## cubic cobalt disilicide (space group Fm-3m, No. 225), (111) cleavage through a layer of substitutional Nb on Co sites, fluorite type, Nb at 2.05 per nm² (1 per 4 in-plane primitive cells), neutral, cleavage between atomic planes 1.53 Å apart, Si-outermost on each side, Nb already in the bulk prior to cleaving
r²SCAN results
net Bader charge of niobium: 0.73 e
closest Nb-Si contact: 2.456 Å
dilation normal to the plane of the sheet: 0.16 Å

## cubic La2O3 (space group Ia-3), Al on La's site, on the 24d site with 6 O neighbours at a mean 2.45 Å
DD-RSH-CAM results
remark: the carriers may be the host's own; a charge may not be stable; a further charge may be stable
highest stable charge q: 2 e

## first transition state in the aqueous cleavage of the Si-H bond of Si(GeH3)3-H (a cluster model of SiGe) by water (helped by NH3), 3 further explicit waters, etchant at 1 mol/L, associative path; at this point: Si-O forms and H transfer
ωB97M-V/SMD//B3LYP-D4 results
WBI(Si–H_leaving): 0.93
IAO-derived charge of the silicon center: 0.29 e
partial charge on the leaving hydrogen from intrinsic atomic orbital analysis: -0.12 e
Wiberg bond index of the forming Si–O bond: 0.17

## clean Pt(111), reaction W(CO)6 → W(CO)5* + CO* (dissociative adsorption), 1.07 nm² supercell
RPBE//r2SCAN+rVV10 results
remark: r2SCAN+rVV10 missed its lab check on barriers; its electronic state is in doubt
transition-state energy relative to the adsorbed state: 0.10 eV
apparent barrier referenced to separated reactants: 0.04 eV
activation energy of the reverse reaction: 1.03 eV